r²SCAN predicts that SnWNbP [Imm2, orthorhombic] has a DOS near EF (about ±0.2 eV) of 0.272 states/eV per atom, a mean Fermi velocity ⟨vF⟩ of 4.660 10⁵ m/s, a polarization-averaged intraband plasma energy of 3.046 eV and a ρ0λ averaged over transport directions of 28.19 10⁻¹⁶ Ω m².

HSE06 predicts that ZrHf₂Se₄Te₂ [P3m1, trigonal] (at p = 3 GPa) has a DOS near EF (about ±0.2 eV) of 0.119 states/eV per atom.

r²SCAN predicts that Ta4NbCN4 [P3m1] has a DOS near EF (about ±0.2 eV) of 0.280 states/eV per atom.

r²SCAN gives CuSr₂ [Pnnm, orthorhombic] (in the unit cell of Sr₂Au) a DOS near EF (about ±0.2 eV) of 0.659 states/eV per atom.

HSE06 gives Nb₃Zr₃SiAs₂ [P6̄2m, hexagonal] a DOS near EF (about ±0.2 eV) of 1.014 states/eV per atom.

r2SCAN+SOC gives WC-type ZrS (+2% equibiaxial strain in (101̄0), other strain components zero) a DOS near EF (about ±0.2 eV) of 0.078 states/eV per atom, an E(ε) − E(0) of 15.15 meV/atom and a half-trace of the in-plane stress tensor (compression negative) of 6.517 GPa.

r2SCAN+SOC predicts that InAu₃Sc₄ [R3̄m, rhombohedral] (at p = 3 GPa) has a DOS near EF (about ±0.2 eV) of 0.646 states/eV per atom.

r²SCAN predicts that CaRh3Ga2 [P6/mmm] (on the lattice of LaRh3Ga2) (remark: doubtful) has a DOS near EF (about ±0.2 eV) of 0.501 states/eV per atom.

PBEsol predicts that ZnAgCaSi₂ [I4̄m2, tetragonal] (+3% equibiaxial strain in (001), other strain components zero) has a DOS near EF (about ±0.2 eV) of 0.224 states/eV per atom, an E(ε) − E(0) of 17.34 meV/atom and a half-trace of the in-plane stress tensor (compression negative) of 4.807 GPa.

r²SCAN gives Nb₄GeSiN₂ [P6̄m2, hexagonal] a DOS near EF (about ±0.2 eV) of 0.454 states/eV per atom.

r²SCAN gives Cu₂Sc₃ [I4/mmm, tetragonal] (at p = 4 GPa) a DOS near EF (about ±0.2 eV) of 1.063 states/eV per atom.

PBEsol gives Hg₂MgS₃ [Immm, orthorhombic] (in the unit cell of MgCd₂S₃) a DOS near EF (about ±0.2 eV) of 0.283 states/eV per atom.

AM05 gives In2Ga2N3Sb [R3m] a DOS near EF (about ±0.2 eV) of 0.142 states/eV per atom.

PBEsol+SOC gives TiY₃O [Pm3̄m, cubic] (in the unit cell of Y₃ZrO) a DOS near EF (about ±0.2 eV) of 1.533 states/eV per atom.

PBEsol gives AlTe [Fm3̄m, cubic] a DOS near EF (about ±0.2 eV) of 0.448 states/eV per atom and a mean Fermi velocity ⟨vF⟩ of 9.750 10⁵ m/s.

SOGGA predicts that Cu₅Ca [F4̄3m, cubic] (in the unit cell of LaCu₅) has a DOS near EF (about ±0.2 eV) of 0.504 states/eV per atom.

r²SCAN gives ZnAg₂ [I4/mmm, tetragonal] (+2.4% equibiaxial strain in (100), other strain components zero) a DOS near EF (about ±0.2 eV) of 0.277 states/eV per atom, a mean Fermi velocity ⟨vF⟩ of 11.89 10⁵ m/s, an E(ε) − E(0) of 12.06 meV/atom and a half-trace of the in-plane stress tensor (compression negative) of 4.539 GPa.

r²SCAN gives ZnPdPtSr [R3m, rhombohedral] a DOS near EF (about ±0.2 eV) of 0.308 states/eV per atom and a mean Fermi velocity ⟨vF⟩ of 7.097 10⁵ m/s.

r2SCAN+rVV10 gives Au₂MgSrSi₂ [P3̄m1, trigonal] (in the unit cell of SrMgCu₂Si₂) a DOS near EF (about ±0.2 eV) of 0.333 states/eV per atom.

r2SCAN+rVV10 gives GaGe₂SbSe₅ [P3m1, trigonal] a DOS near EF (about ±0.2 eV) of 0.233 states/eV per atom.

r²SCAN predicts that ZnRh2NiC [P4/mmm] has a DOS near EF (about ±0.2 eV) of 0.205 states/eV per atom.

LDA gives WP [I4₁md, tetragonal] a DOS near EF (about ±0.2 eV) of 0.543 states/eV per atom and a mean Fermi velocity ⟨vF⟩ of 4.686 10⁵ m/s.

PBEsol predicts that TiSrN₂ [R3̄m, rhombohedral] has a DOS near EF (about ±0.2 eV) of 0.062 states/eV per atom, an arithmetic mean of the Voigt and Reuss shear moduli of 119.6 GPa, a Hill-averaged Young's modulus of 291.5 GPa, a C11 of 310.1 GPa, a C12 of 96.17 GPa and a C13 of 86.21 GPa.

r2SCAN+SOC gives In₃Cu₂ [P3̄m1, trigonal] a DOS near EF (about ±0.2 eV) of 0.374 states/eV per atom.